Al2 N1 P1 (R3m, No. 160), +1% [1-100] uniaxial strain by LDA → lowest optical phonon at the zone centre (negative if imaginary) 152.8 cm⁻¹
As1 Cu4 P3 Zn4 (P-43m, No. 215) by PBE → lowest optical phonon at the zone centre (negative if imaginary) 15.20 cm⁻¹